Calculated properties

Task: estimate the r²SCAN result for the (10-11) surface of Ni3Ga2Ge (P63/mmc) (no spin).
Answer: surface energy γ 1.7 J m-2

Task: estimate the r²SCAN result for the (11-23) surface of ScRhTe (P63mc).
Answer: surface energy γ 0.9 J m-2